DFT (r2SCAN) predicts that an orthorhombic NbW₂CoB₃(113) slab [Cmcm] has a surface energy of 3.30 J/m2.

r2SCAN+rVV10 predicts that the (321) surface of NiTe3O8 [Ia-3] (no spin) (remark: may be polar) has a surface energy of 1.17 J/m2.

DFT (r2SCAN) gives a tetragonal W₄Si(210) slab [I4/m] a surface energy of 3.00 J/m2.

DFT (r2SCAN) gives the (110) facet of cubic barium iodide (BaI₂) [Fm3̄m] a surface energy of 0.18 J/m2.

DFT (r2SCAN) gives a monoclinic Na₁₀Ni₇Al₁₂O₃₆(001) slab [C2/m] a surface energy of 0.82 J/m2.

r2SCAN+rVV10 gives a triclinic CdBr₂Cl₃(1̄12) slab [P1̄] a surface energy of 0.20 J/m2.

DFT (r2SCAN) gives a hexagonal Nb₂Mn₃Be(112̄3) slab [P6₃/mmc] a surface energy of 2.52 J/m2.

DFT (r2SCAN) gives the (101̄1) facet of hexagonal cesium acetylide (Cs₂C₂) [P6̄2m] (remark: may be polar) a surface energy of 0.25 J/m2.